crystal; space group; system; functional; remark; result
monoclinic Nb4CN (010); No. 11; 9.3 Å film; DFT-r2SCAN; -; "mean nearest-neighbour (NN) spacing 2.114 Å; separation of the film's two opposite outermost atomic planes 7.683 Å; shortest interatomic contact 2.029 Å"
rhombohedral La2GeBr2; No. 166; two-dimensional (2D) nanosheet, 3 layers; r²SCAN+D3(BJ); -; "mean nearest-neighbour (NN) spacing 3.075 Å; vertical height h between the lowest and highest atoms 26.83 Å; average interlayer spacing 9.939 Å"
CdZn2S2Se; I-4m2; (100) surface, 5.9 Å film; DFT-r2SCAN; -; "mean nearest-neighbour (NN) spacing 2.358 Å; separation of the film's two opposite outermost atomic planes 4.307 Å; shortest interatomic contact 2.286 Å"
hexagonal TiCrP (10-10); No. 189; 22.0 Å film; DFT-PBEsol; doubtful; "mean nearest-neighbour (NN) spacing 2.374 Å; separation of the film's two opposite outermost atomic planes 20.62 Å; shortest interatomic contact 2.253 Å"
monoclinic Co2GeSi (100); No. 4; 8.9 Å film; DFT-PBEsol; -; "mean nearest-neighbour (NN) spacing 2.312 Å; separation of the film's two opposite outermost atomic planes 7.663 Å; shortest interatomic contact 2.264 Å"
monoclinic WTeSe; No. 12; two-dimensional (2D) nanosheet, 2 layers; PBE+D3(BJ); -; "mean nearest-neighbour (NN) spacing 2.596 Å; vertical height h between the lowest and highest atoms 10.49 Å; average interlayer spacing 6.707 Å"
InGaS2; R3m; sheet, 3 layers; PBE+D3(BJ); -; "mean nearest-neighbour (NN) spacing 2.446 Å; vertical height h between the lowest and highest atoms 20.74 Å; average interlayer spacing 7.901 Å"
monoclinic Li2Ga2Se3S (010); No. 8; 3.9 Å film; DFT-PBEsol; -; "mean nearest-neighbour (NN) spacing 2.335 Å; separation of the film's two opposite outermost atomic planes 2.852 Å; shortest interatomic contact 2.260 Å"
monoclinic In3Al2As4Sb (010); No. 8; 8.5 Å film; DFT-PBEsol; -; "mean nearest-neighbour (NN) spacing 2.539 Å; separation of the film's two opposite outermost atomic planes 7.143 Å; shortest interatomic contact 2.439 Å"
Pb2Ge2SSe2Te; -; two-dimensional (2D) nanosheet; DFT-PBE; -; "mean nearest-neighbour (NN) spacing 2.648 Å; vertical height h between the lowest and highest atoms 3.096 Å; a-axis lattice constant 4.144 Å; cell length b 9.411 Å; average bond length from Pb to its 5 closest atoms 3.072 Å; average bond length from Ge to its 5 closest atoms 3.079 Å"
rutile molybdenum dioxide (001); -; 4.8 Å film; DFT-PBE; -; "mean nearest-neighbour (NN) spacing 1.880 Å; separation of the film's two opposite outermost atomic planes 2.775 Å; shortest interatomic contact 1.865 Å"
monoclinic Bi3Sb3Se4Te5; No. 8; two-dimensional (2D) nanosheet, 2 layers; PBE+D3(BJ); -; "mean nearest-neighbour (NN) spacing 2.958 Å; vertical height h between the lowest and highest atoms 17.18 Å; average interlayer spacing 9.901 Å"
tetragonal YSc2N3 (110); No. 139; 6.9 Å film; DFT-PBEsol; -; "mean nearest-neighbour (NN) spacing 2.205 Å; separation of the film's two opposite outermost atomic planes 4.803 Å; shortest interatomic contact 2.146 Å"
anti-NiAs-type niobium nitride (10-10); -; 10.2 Å film; DFT-PBEsol; -; "mean nearest-neighbour (NN) spacing 2.152 Å; separation of the film's two opposite outermost atomic planes 9.015 Å; shortest interatomic contact 2.118 Å"
tetragonal ScAlN2 (110); No. 123; 17.2 Å film; DFT-PBEsol; -; "mean nearest-neighbour (NN) spacing 2.098 Å; separation of the film's two opposite outermost atomic planes 15.12 Å; shortest interatomic contact 1.976 Å"
orthorhombic Mg4ZnO5 (001); No. 71; 15.1 Å film; DFT-PBE; -; "mean nearest-neighbour (NN) spacing 2.079 Å; separation of the film's two opposite outermost atomic planes 13.48 Å; shortest interatomic contact 1.999 Å"
matlockite-type BaFCl (100); No. 129; 4.4 Å film; DFT-PBE; -; "mean nearest-neighbour (NN) spacing 2.736 Å; separation of the film's two opposite outermost atomic planes 3.036 Å; shortest interatomic contact 2.578 Å"
PtZnGa8; -; slab model of the (010) surface, about 12 Å thick (on the ordered crystal's own axes), with Ge for the outermost Ga; DFT-PBE; -; "mean nearest-neighbour (NN) spacing 2.619 Å; vertical height h between the lowest and highest atoms 9.216 Å; nearest-neighbour separation between a substitutional atom and the host film 2.663 Å"
NaCl-type tin selenide (001); -; 12.1 Å film; DFT-PBE; -; "mean nearest-neighbour (NN) spacing 2.767 Å; separation of the film's two opposite outermost atomic planes 9.031 Å; shortest interatomic contact 2.761 Å"
CoCuAl2; -; slab model of the (110) surface, about 10 Å thick, with Sn for the outermost Al; DFT-PBEsol; -; "mean nearest-neighbour (NN) spacing 2.461 Å; vertical height h between the lowest and highest atoms 9.076 Å; nearest-neighbour separation between a substitutional atom and the host film 2.554 Å"
orthorhombic HfTa2C3 (001); No. 63; 6.7 Å film; DFT-PBEsol; -; "mean nearest-neighbour (NN) spacing 2.174 Å; separation of the film's two opposite outermost atomic planes 4.622 Å; shortest interatomic contact 2.079 Å"
monoclinic Ba2LaTaO6 (010); No. 12; 6.1 Å film; DFT-PBEsol; -; "mean nearest-neighbour (NN) spacing 2.127 Å; separation of the film's two opposite outermost atomic planes 4.852 Å; shortest interatomic contact 1.848 Å"
IrCoGe2; P21; (100) surface, 14.2 Å film; DFT-PBEsol; -; "mean nearest-neighbour (NN) spacing 2.380 Å; separation of the film's two opposite outermost atomic planes 13.72 Å; shortest interatomic contact 2.300 Å"
L12 Fe3Pt (111); -; 8.6 Å film; DFT-PBE; -; "mean nearest-neighbour (NN) spacing 2.609 Å; separation of the film's two opposite outermost atomic planes 6.446 Å; shortest interatomic contact 2.583 Å"